La3Ge3Br2 [C2/m]
functional: r2SCAN+rVV10
absorption cross section per unit volume of a small sphere in water from 400 to 700 nm: 11 μm²/μm³
absorption cross section per unit volume of a small sphere in water from 700 to 1350 nm: 6.5 μm²/μm³

NbRh2Pd [P4/mmm]
functional: r2SCAN meta-GGA
average imaginary part of the interband relative permittivity (800–2500 nm): 36

Ca2AgIn5 [Cmcm]
functional: r2SCAN meta-GGA
interband ε2 at 3 eV: 13
interband ε2 at 5 eV: 3.3

Mn3FeNb8O24 [P2]
functional: r2SCAN+U
E_form: -2.82 eV/atom

HgBHS [R3m]
functional: r2SCAN+rVV10
V/N: 15.8 Å³/atom

Zn2GeSiN4 [P21]
functional: r2SCAN meta-GGA
hydrostatic pressure coefficient of the energy gap: 32.1 meV/GPa
calculated change in band gap per unit volumetric strain: -6.40 eV
calculated change in the smallest direct energy gap per unit volumetric strain: -6.40 eV
incompressibility K: 200 GPa

Ag5Al4 [I4/mmm]
functional: r2SCAN meta-GGA
NN Ag–Al separation: 2.79 Å

Cu4AgAl3 [Pmma]
functional: r2SCAN meta-GGA
real dielectric function ε1(633 nm): -2.2
ε″(633 nm): 22